Compound & Space group & System & Functional & Remark & Substitution energy [eV] \\
\hline
gallium arsenide (GaAs) & P-3m1 & Sn_{Ga}, 1 out of 18 & DFT-LDA & doubtful: it includes the strain energy of another functional's geometry & 0.2 \\
thortveitite (Sc2Si2O7) & C2/m & Ti substituting for Sc, 1 in 6 & PET-OMat-S (machine-learned potential) & - & 2.2 \\
HfZr4C2N3 & Cm & P substituting for C (next to 2 Hf and 4 Zr), 1 in 6 & SevenNet-l3i5 (machine-learned potential) & - & 0.5 \\
HgZn2Sn3P6 & P-4m2 & Nb_{Sn} (site 2 of 2), 1 out of 6 & GGA-PBE & - & 0.4 \\
Sc3InN4 & Cmmm & Ge_{N} (next to 2 In and 4 Sc), 1 out of 16 & r2SCAN meta-GGA & doubtful: it includes the strain energy of another functional's geometry & 6.7 \\
1T-tin diselenide & P-3m1 & Sb_{Sn}, 1 out of 9 & PBE+D3(BJ) & doubtful & 0.6 \\
VNb2CN2 & P-6m2 & Sb_{V}, 1 out of 4 & r2SCAN meta-GGA & - & 6.2 \\
CuGaSSe & I2_12_12_1 & Hg_{Ga}, 1 out of 8 & GGA-PBE & - & 1.5 \\
Ge3Si3N8 & Pm & Al_{Si} (site 1 of 3), 1 out of 6 & GGA-PBEsol & - & 1.3 \\
CaMg3 & Fm-3m & Zn_{Mg} (next to 8 Mg), 1 out of 24 & PET-OMAD-S (machine-learned potential) & - & 0.3 \\
NbRh & P4/mmm & Zr substituting for Nb, 1 in 16 & r2SCAN meta-GGA & doubtful & -0.5 \\
NbMoSe4 & P-6m2 & Sb_{Se} (next to 3 Nb), 1 out of 16 & DFT-LDA & doubtful: it includes the strain energy of another functional's geometry & 1.8 \\